Simulation summary

cubic ordered Ga0.75Al0.25P [No. 215], substitutional Ce on the Al site, alloy with ordered site occupancies by r2SCAN => no. of unpaired electrons for defect charge +1 0.0, no. of unpaired electrons for defect charge 0 1, μ_Ce in the PAW sphere at defect charge state q = 0 0.93 μ_B
tetragonal ordered Mg0.5Zn0.5Se [No. 115], substitutional Sc on the Zn site, alloy with ordered site occupancies by r²SCAN+rVV10 => no. of unpaired electrons for defect charge +1 0.0, no. of unpaired electrons for defect charge 0 1
cubic ordered Ga0.875Al0.125As [No. 216], interstitial P, alloy with ordered site occupancies by r2SCAN (remark: the spin is unsure; a lower state may be missing) => no. of unpaired electrons for defect charge +1 0.0, no. of unpaired electrons for defect charge 0 1, no. of unpaired electrons for defect charge -1 0.0, μ_P in the PAW sphere at defect charge state q = 0 0.13 μ_B
cubic Y2O3 [Ia-3], interstitial Mn by r2SCAN (remark: a lower state may be missing) => no. of unpaired electrons for defect charge +4 3, no. of unpaired electrons for defect charge +3 4, no. of unpaired electrons for defect charge +2 5, no. of unpaired electrons for defect charge +1 4, no. of unpaired electrons for defect charge 0 3, no. of unpaired electrons for defect charge -1 2
tetragonal ordered AlSb0.5As0.5 [No. 115], interstitial W, alloy with ordered site occupancies by r²SCAN+rVV10 (remark: the spin is unsure; a lower state may be missing) => no. of unpaired electrons for defect charge +2 2, no. of unpaired electrons for defect charge +1 1, no. of unpaired electrons for defect charge 0 0.0, μ_W in the PAW sphere at defect charge state q = +2 1.38 μ_B, μ_W in the PAW sphere at defect charge state q = +1 0.71 μ_B
orthorhombic silicon carbodiimide nitride (Si2CN4) [No. 41], substitutional Ru on the C site by r2SCAN (remark: the spin is unsure) => no. of unpaired electrons for defect charge +2 0.0, no. of unpaired electrons for defect charge +1 1, no. of unpaired electrons for defect charge -1 1, no. of unpaired electrons for defect charge -3 1, no. of unpaired electrons for defect charge -4 0.0, μ_Ru in the PAW sphere at defect charge state q = +1 0.61 μ_B
ordered Hf0.5Zr0.5O2 [No. 4], substitutional Br on the O site, ordered alloy, substitution at a 2a site surrounded by 2 zirconium, 1 hafnium and 1 oxygen atoms, on average 2.21 Å away by r2SCAN => no. of unpaired electrons for defect charge +1 0.0, no. of unpaired electrons for defect charge 0 1
α-As2Te3 [C2/m], Ni on As's site, on the 4i site with 6 Te neighbours at a mean 2.88 Å by r²SCAN+rVV10 => no. of unpaired electrons for defect charge +1 0.0, no. of unpaired electrons for defect charge 0 1, μ_Ni in the PAW sphere at defect charge state q = 0 0.60 μ_B